Ti on Hf's site next to a vacancy of O in monoclinic HfO2 in P21/c (on the O site with 4 Hf neighbours at a mean 2.20 Å, net spin 1 μB at charge -1 and 2 μB at charge -2) was studied in r²SCAN (remark: from an extrapolated curve; such values missed their lab check), where its E$_{rel}$ (q = -2, from the q = -1 geometry) equals 0.62 eV and its HR factor, q = -2, starting at the q = -1 geometry equals 13.
ZrCp(NMe2)3 adsorbed on bare β-Ga2O3(010) (coverage 0.73 per nm², intact) was studied in rev-vdW-DF2//r2SCAN+rVV10 (remark: not checked against measurements; the surface is metastable, as it has a lower form; a bond of the surface opens), where its electronic adsorption energy ΔE$_{ads}$, exothermic negative equals -4.09 eV.
The band of the Si-O stretch of OH bonded to Hf and Si (one mode per cell) at the reacting site after the step O-H* + HfCp(NMe2)3 → O-Hf(NMe2)3* + CpH on α-cristobalite SiO2(101) with 4.9 single silanols per nm² (1.6 nm² cell) was studied in PBEsol (remark: the product may have lower forms), where its avg. bond length (stretching bonds) equals 1.662 angstrom.
Within HSE06, polar orthorhombic (Pca21) Hf0.5Zr0.5O2 with Sr on 6.25% of the cation sites and W on 6.25% of the cation sites (stress-free, one quasi-random Hf14Zr14Sr2W2O64 cell) (remark: not checked against measurements) is found to have a calculated energy gap (counting any defect levels) of 4.16 eV.